Simulation summary

HSE06 ΔSCF on r2SCAN+rVV10 geometries gives a surface Hf atom (bonded to 3 O, 4 F and H; 2.2 Å below the adsorbate-free surface's top heavy atom) beside intact adsorbed ZnEt2 on HfO2(-111) (monoclinic, fluorinated, F coverage 18.3 nm⁻²) (coverage 0.76 per nm²) (remark: its lab check passed, but had no case like this; the surface is metastable, as it has a lower form; its calibration, in a metal, may not carry over; a bond of the surface opens; less sure, as electrons probably drifted into a level that the hole pulls down; less sure for a transition metal in a compound) a Hf 4f7/2 binding energy (referenced to the vacuum level of the adsorbate-free surface, calibrated to one measured line) of 24.64 eV.

r2SCAN predicts that interstitial Ru (Ru_i) in zinc-blende ZnS (remark: the spin is unsure; a lower state may be missing) has a no. of unpaired e⁻ (charge +2) of 0.0, a no. of unpaired e⁻ (charge +1) of 1, a no. of unpaired e⁻ (charge 0) of 2, a no. of unpaired e⁻ (charge -1) of 1, a no. of unpaired e⁻ (charge -2) of 0.0 and a local magnetic moment on the Ru atom in charge state +1, within its PAW sphere of 0.84 μB.

RPBE on r2SCAN geometries predicts that Zn on Si's site in NiSi2 [Fm-3m] (remark: not checked against measurements) has a defect formation energy of dissolved Zn, chemical potentials fixed by bulk Zn and bulk Si of -0.28 eV.

ωB97M-V//r2SCAN+rVV10 gives the reaction Zn* + 2 F* + 2 SiCl4(g) → Zn vacancy + ZnCl2(g) + 2 SiFCl3(g) at a top Zn atom (originally bonded to 5 F) on ZnF2(101) (1.32 nm² cell) (remark: r2SCAN+rVV10 missed its lab check on which materials etch) a net reaction energy per atom removed of 1.21 eV.

PBEsol ΔSCF on r2SCAN+rVV10 geometries gives a Ti atom (bonded to 4 O, and to O of the surface) of intact adsorbed Ti(OMe)4 on Si(100)-(2×1) with every dimer capped by one OH and one H, the OH groups aligned on one side of the row (coverage 0.85 per nm²) (remark: not checked against measurements; the surface is metastable, as it has a lower form; at best metastable, as a reacted form is lower; less sure, as electrons probably drifted into a level that the hole pulls down; less sure for a transition metal in a compound) a core-level Ti 2p3/2 binding-energy shift (relative to Ti bonded to 4 O in gaseous Ti(OMe)4) of -0.86 eV.

HSE06-D3(BJ)//r2SCAN+rVV10 gives the etch step PF3(g) → F (on 1 Al) + PF2 (on 2 Al and 1 O) (PF3 breaking its P-F bond) on clean alpha-Al2O3 (1-102) (1.22 nm² cell) (remark: not checked against measurements) a relative energy of the product (separated reactants = 0) of -2.05 eV.

r2SCAN+rVV10//rev-vdW-DF2 predicts that the dissociation of adsorbed CH3CH2OH into adsorbed CH3CH2O and H on Mo(110) at an EtCp precoverage of 2.3 nm⁻² (1.75 nm² cell) (remark: the same calculation in rev-vdW-DF2 missed its lab check on clean surfaces' barriers; it binds differently on the clean surface; the clean surface's cell may differ in width) has a change in transition-state energy from the clean surface, with both energies relative to the gas of 0.44 eV.

TASK gives near-interface V_N, Si3N4 on the polar faces of GaN (3.9 Å into the GaN from interface 1, the Ga face, (0001), of GaN against Si3N4) (remark: one site in one model; a metastable level in HSE06; the same calculation in HSE06 missed its lab check) a (+3/+2) charge transition level above the VBM of GaN of 0.04 eV.